Simulation summary

amorphous SiO2 with 4.1 Si-CH3 per nm², O atom (in CO2; bonded to C, and to Si of the surface) of reacted CO2 (turned into C2H3O2 (with CH3 from the slab, on Si)), coverage 0.69 per nm² | r2SCAN ΔSCF on r2SCAN+rVV10 geometries (remark: its lab check passed, but had no case like this; one small patch, and a learned potential made the glass; other products may be lower) | core-level O 1s binding energy (from the vacuum level of the adsorbate-free surface, calibrated to one measured line) 537.92 eV | core-level O 1s binding-energy shift (relative to the substrate's own line) 0.59 eV | initial-state part of the O 1s shift (relative to the substrate's own line) 0.56 eV | final-state (screening) part of the O 1s shift (relative to the substrate's own line) 0.03 eV